At the DFT-r2SCAN level, Rh6MgGe4 [P-6m2] shows a density of 9.34 g/cm³, an energy above the convex hull of competing phases of 4 meV per atom, a cohesive energy per atom of 5.09 eV atom⁻¹ and an electronic density of states at the Fermi level N(EF) of 0.38 per eV per atom.
According to DFT-r2SCAN, AlBaSiH [P3m1] has a density of 3.78 g/cm³, an energy above the convex hull of competing phases of -75 meV per atom and a cohesive energy per atom of 3.70 eV atom⁻¹.
At the DFT-r2SCAN level, cooperite (PtS) shows a density of 10.10 g/cm³, an energy above the convex hull of competing phases of -124 meV per atom and a cohesive energy per atom of 4.86 eV atom⁻¹. When it is measured, the density is 10.2 g/cm³ (cooperite, calculated from X-ray cell) and the cohesive energy is 921 kJ/mol (heats of formation).
At the r2SCAN+rVV10 level, YNa3Cl6 [C2] shows a density of 2.38 g/cm³ and a cohesive energy per atom of 3.92 eV atom⁻¹.
According to r2SCAN+rVV10, AlLuO3 [R3c] has a density of 8.40 g/cm³, an energy above the convex hull of competing phases of 53 meV per atom and a cohesive energy per atom of 7.01 eV atom⁻¹. Experiment gives AlLuO3 (perovskite, Pnma) a density of 8.34 g/cm³ (single crystal).
According to DFT-r2SCAN, LaPd2Ga [Pnma] has a density of 8.81 g/cm³, an energy above the convex hull of competing phases of -23 meV per atom, a cohesive energy per atom of 4.64 eV atom⁻¹ and an electronic density of states at the Fermi level N(EF) of 0.46 per eV per atom.
According to DFT-r2SCAN, orthorhombic perovskite ZrCaS3 has a density of 3.39 g/cm³, an energy above the convex hull of competing phases of 25 meV per atom and a cohesive energy per atom of 5.36 eV atom⁻¹.
At the DFT-PBE level, Na2CuH3 [P-62m] shows a density of 2.52 g/cm³, an energy above the convex hull of competing phases of 62 meV per atom and a cohesive energy per atom of 2.15 eV atom⁻¹.
At the DFT-r2SCAN level, Ti2NiSn [P-4m2] shows a density of 6.65 g/cm³, an energy above the convex hull of competing phases of 85 meV per atom, a cohesive energy per atom of 4.71 eV atom⁻¹ and an electronic density of states at the Fermi level N(EF) of 0.31 per eV per atom.
According to r2SCAN+rVV10, NbScCa2Sb2 [P-4m2] has a density of 5.04 g/cm³, an energy above the convex hull of competing phases of 155 meV per atom, a cohesive energy per atom of 4.30 eV atom⁻¹ and an electronic density of states at the Fermi level N(EF) of 0.28 per eV per atom.
According to r2SCAN+rVV10, PbLi2Cl6 [P-31m] has a density of 3.66 g/cm³, an energy above the convex hull of competing phases of 70 meV per atom and a cohesive energy per atom of 2.99 eV atom⁻¹.
At the DFT-PBE level, Cs2Ni3Se4 [Fmmm] shows a density of 4.90 g/cm³, an energy above the convex hull of competing phases of -70 meV per atom and a cohesive energy per atom of 3.57 eV atom⁻¹.
At the DFT-r2SCAN level, Cu16Hf8Si16H [Pmm2] (spin polarisation off) shows a density of 8.52 g/cm³, a cohesive energy per atom of 4.99 eV atom⁻¹ and an electronic density of states at the Fermi level N(EF) of 0.243 per eV per atom.
According to DFT-r2SCAN, PtGd [Pnma] has a density of 12.94 g/cm³, a cohesive energy per atom of 6.13 eV atom⁻¹ and an electronic density of states at the Fermi level N(EF) of 0.53 per eV per atom.
At the DFT-r2SCAN level, Os4Mg10SiH24 [I4/m] shows a density of 4.91 g/cm³, an energy above the convex hull of competing phases of 4 meV per atom and a cohesive energy per atom of 3.21 eV atom⁻¹.
At the DFT-r2SCAN level, HoCaNaH6 [P-6] shows a density of 3.88 g/cm³ and an energy above the convex hull of competing phases of -17 meV per atom.
At the DFT-PBE level, tetragonal BaNi2As2 [I4/mmm] shows a density of 6.60 g/cm³, an energy above the convex hull of competing phases of -14 meV per atom, a cohesive energy per atom of 4.14 eV atom⁻¹ and an electronic density of states at the Fermi level N(EF) of 0.76 per eV per atom.
At the r2SCAN+rVV10 level, LuCs3As2 [Immm] shows a density of 4.03 g/cm³, an energy above the convex hull of competing phases of 300 meV per atom and a cohesive energy per atom of 2.75 eV atom⁻¹.
At the DFT-PBE level, AuSr [Pm-3m] shows a density of 8.32 g/cm³, an energy above the convex hull of competing phases of 56 meV per atom, a cohesive energy per atom of 3.06 eV atom⁻¹ and an electronic density of states at the Fermi level N(EF) of 0.74 per eV per atom.
According to DFT-r2SCAN, Au8Mg [P-62m] has a density of 16.88 g/cm³, an energy above the convex hull of competing phases of 63 meV per atom, a cohesive energy per atom of 3.36 eV atom⁻¹ and an electronic density of states at the Fermi level N(EF) of 0.30 per eV per atom.
According to DFT-r2SCAN, CuBi2KS4 [P21/m] has a density of 5.31 g/cm³, an energy above the convex hull of competing phases of 34 meV per atom and a cohesive energy per atom of 3.25 eV atom⁻¹.
At the DFT-r2SCAN level, RuSi53 [F-43m] shows a density of 2.43 g/cm³ and a cohesive energy per atom of 4.68 eV atom⁻¹.
According to DFT-PBE, RuThB2 [Pnma] has a density of 10.89 g/cm³, an energy above the convex hull of competing phases of 25 meV per atom, a cohesive energy per atom of 6.94 eV atom⁻¹ and an electronic density of states at the Fermi level N(EF) of 0.10 per eV per atom.
According to r2SCAN+rVV10, MgGe14MoO32 [Cmmm] has a density of 6.04 g/cm³, an energy above the convex hull of competing phases of 25 meV per atom and a cohesive energy per atom of 5.20 eV atom⁻¹.
At the r2SCAN+rVV10 level, fluorite CaF2 shows a density of 3.26 g/cm³, an energy above the convex hull of competing phases of -1385 meV per atom and a cohesive energy per atom of 5.62 eV atom⁻¹. Experiment gives it a density of 3.2 g/cm³ (fluorite, specific gravity) and a cohesive energy of 5.36 eV per atom (heats of formation).
According to DFT-r2SCAN, TlBiAs2O8 [I-4] has a density of 7.84 g/cm³, an energy above the convex hull of competing phases of 3 meV per atom and a cohesive energy per atom of 4.01 eV atom⁻¹.
At the DFT-r2SCAN level, KVO3·H2O [P21] shows a density of 2.54 g/cm³, an energy above the convex hull of competing phases of 25 meV per atom and a cohesive energy per atom of 4.65 eV atom⁻¹.
At the DFT-r2SCAN level, Ba3SiO5 [I4/mcm] shows a density of 5.75 g/cm³, an energy above the convex hull of competing phases of -5 meV per atom and a cohesive energy per atom of 5.93 eV atom⁻¹.
According to DFT-r2SCAN, Ba2OTe [P4/nmm] has a density of 5.37 g/cm³, an energy above the convex hull of competing phases of -46 meV per atom and a cohesive energy per atom of 4.78 eV atom⁻¹.
According to DFT-r2SCAN, RbGa(HPO3)2 [P-3m1] has a density of 3.03 g/cm³, an energy above the convex hull of competing phases of 63 meV per atom and a cohesive energy per atom of 4.55 eV atom⁻¹.
According to DFT-r2SCAN, RhSbTe [P213] has a density of 8.73 g/cm³, an energy above the convex hull of competing phases of -68 meV per atom and a cohesive energy per atom of 3.97 eV atom⁻¹. In the lab, RhSbTe (pyrite type) shows a density of 8.96 g/cm³ (298 K, X-ray density).
According to DFT-r2SCAN, VNa3O4 [P-421c] (spin polarisation off) has a density of 3.00 g/cm³ and a cohesive energy per atom of 4.71 eV atom⁻¹. Experiment gives VNa3O4 (cubic) a density of 2.722 g/cm³.